Computed values

Compound  Symmetry  Case  Theory  Remark  Harmonic wavenumber [cm-1]
otherwise H-saturated Si(110) surface  -  band of the wag of SbH2 bonded to Si (mixed with the motion of the slab's own bonds; one mode per cell) at the reacting site after the step SbH3(g) → SbH2* + H* (at two bonded surface atoms (bare Si and bare Si)), computational cell 1.3 nm² in area  GGA-PBEsol  the product may have lower forms  494
α-quartz SiO2  P3221  C on Si's site next to Zr on Si's site, charge 0, C1 symmetry, local vibrational mode: the highest of 5, in a phonon gap  HSE06 at r2SCAN's lattice  its lab check passed, but had no case like this; the structure may be metastable in r2SCAN  1061